r2SCAN+rVV10 gives F<sub>7</sub>InPb (P2<sub>1</sub>) a ρ of 6.20 g/cc, a formation energy ΔE<sub>cp</sub> relative to the most competing phases of 33 meV per atom and a cohesive energy per atom of 3.73 eV per atom.
r2SCAN gives Sc3Cu4Si4 (Immm) a ρ of 5.08 g/cc, a formation energy ΔE<sub>cp</sub> relative to the most competing phases of -33 meV per atom, a cohesive energy per atom of 4.86 eV per atom and a D(E<sub>F</sub>) of 0.20 per eV per atom.
r2SCAN+rVV10 gives F<sub>2</sub>Li<sub>11</sub>O<sub>12</sub>Ta<sub>3</sub> (C2/m) a ρ of 5.80 g/cc, a formation energy ΔE<sub>cp</sub> relative to the most competing phases of 24 meV per atom and a cohesive energy per atom of 5.60 eV per atom.
PBEsol gives tetragonal double perovskite Ba<sub>2</sub>O<sub>6</sub>TaY a ρ of 7.19 g/cc.
r2SCAN predicts that CuEuFS (P4/nmm) has a ρ of 6.78 g/cc, a formation energy ΔE<sub>cp</sub> relative to the most competing phases of 56 meV per atom and a cohesive energy per atom of 4.73 eV per atom.
r2SCAN gives ordered Ga<sub>1.5</sub>Al<sub>0.5</sub>O<sub>3</sub> (Cm) a ρ of 5.41 g/cc, a formation energy ΔE<sub>cp</sub> relative to the most competing phases of 7 meV per atom and a cohesive energy per atom of 5.27 eV per atom.
r2SCAN gives GeIrPt (Pnma) a ρ of 15.91 g/cc, a formation energy ΔE<sub>cp</sub> relative to the most competing phases of 43 meV per atom, a cohesive energy per atom of 5.86 eV per atom and a D(E<sub>F</sub>) of 0.30 per eV per atom.
In the lab, FeSb (hexagonal, P63/mmc) shows a density of 8.05 g/cm³ (X-ray diffraction). r2SCAN gives FeSb (Cmcm) a ρ of 7.99 g/cc, a formation energy ΔE<sub>cp</sub> relative to the most competing phases of 90 meV per atom, a cohesive energy per atom of 3.52 eV per atom and a D(E<sub>F</sub>) of 0.51 per eV per atom.
r2SCAN predicts that AlGePa<sub>2</sub>Te<sub>2</sub> (P-4m2) has a ρ of 8.79 g/cc, a formation energy ΔE<sub>cp</sub> relative to the most competing phases of 109 meV per atom, a cohesive energy per atom of 4.79 eV per atom and a D(E<sub>F</sub>) of 0.27 per eV per atom.
When I2O2W (phase not stated) is measured, the density is 6.39 g/cm³. rev-vdW-DF2 predicts that I<sub>2</sub>O<sub>2</sub>W (I4/mmm) has a ρ of 6.31 g/cc and a D(E<sub>F</sub>) of 0.209 per eV per atom.
LDA predicts that Mg<sub>2</sub>Si<sub>2</sub>Y (P4/mmm) has a ρ of 3.36 g/cc and a D(E<sub>F</sub>) of 0.31 per eV per atom.
r2SCAN predicts that Al<sub>6</sub>LaNdTh (P6mm) has a ρ of 5.13 g/cc, a formation energy ΔE<sub>cp</sub> relative to the most competing phases of 23 meV per atom and a D(E<sub>F</sub>) of 0.48 per eV per atom.
r2SCAN+rVV10 gives O<sub>5</sub>Sn<sub>2</sub>W (C2/m) a ρ of 6.47 g/cc, a formation energy ΔE<sub>cp</sub> relative to the most competing phases of 96 meV per atom and a cohesive energy per atom of 5.52 eV per atom.
r2SCAN predicts that BeO<sub>7</sub>Si<sub>2</sub>Sr<sub>2</sub> (P-42<sub>1</sub>m) has a ρ of 3.90 g/cc, a formation energy ΔE<sub>cp</sub> relative to the most competing phases of 2 meV per atom and a cohesive energy per atom of 6.27 eV per atom.
As measured, BiNaO3 (R-3) has a density of 6.5 g/cm³ (given as relative density). r2SCAN gives ilmenite-type BiNaO<sub>3</sub> a ρ of 6.49 g/cc, a formation energy ΔE<sub>cp</sub> relative to the most competing phases of -20 meV per atom and a cohesive energy per atom of 3.65 eV per atom.
r2SCAN+rVV10 gives Ga<sub>5</sub>Ge<sub>3</sub>Te<sub>4</sub> (Pmn2<sub>1</sub>) a ρ of 5.43 g/cc, a formation energy ΔE<sub>cp</sub> relative to the most competing phases of 35 meV per atom, a cohesive energy per atom of 3.36 eV per atom and a D(E<sub>F</sub>) of 0.23 per eV per atom.
r2SCAN+rVV10 gives CdH<sub>6</sub>I<sub>2</sub>N<sub>2</sub> (Imma) a ρ of 3.83 g/cc and a cohesive energy per atom of 3.06 eV per atom.
r2SCAN+D4 gives GaAl3Sb4 (I-42m) a ρ of 4.57 g/cc.
r2SCAN gives AgBa<sub>2</sub>Pt (P2<sub>1</sub>/m) a ρ of 7.28 g/cc, a formation energy ΔE<sub>cp</sub> relative to the most competing phases of 19 meV per atom, a cohesive energy per atom of 3.74 eV per atom and a D(E<sub>F</sub>) of 0.61 per eV per atom.
PBE gives L12 NbZn<sub>3</sub> a ρ of 7.86 g/cc, a formation energy ΔE<sub>cp</sub> relative to the most competing phases of -39 meV per atom, a cohesive energy per atom of 2.74 eV per atom and a D(E<sub>F</sub>) of 0.35 per eV per atom.
r2SCAN+rVV10 gives AgCl<sub>6</sub>KMg<sub>2</sub> (Pmc2<sub>1</sub>) a ρ of 3.08 g/cc, a formation energy ΔE<sub>cp</sub> relative to the most competing phases of 36 meV per atom and a cohesive energy per atom of 3.47 eV per atom.
r2SCAN+rVV10 predicts that Cs2TeF6 (P63mc) has a ρ of 4.56 g/cc, a formation energy ΔE<sub>cp</sub> relative to the most competing phases of -11 meV per atom and a cohesive energy per atom of 3.75 eV per atom.
r2SCAN+D4 gives AlFO (Pmmn) a ρ of 3.50 g/cc and a formation energy ΔE<sub>cp</sub> relative to the most competing phases of 74 meV per atom.
r2SCAN+rVV10 predicts that GaLiS<sub>4</sub>Sn (I-4) has a ρ of 3.36 g/cc, a formation energy ΔE<sub>cp</sub> relative to the most competing phases of 45 meV per atom and a cohesive energy per atom of 3.78 eV per atom.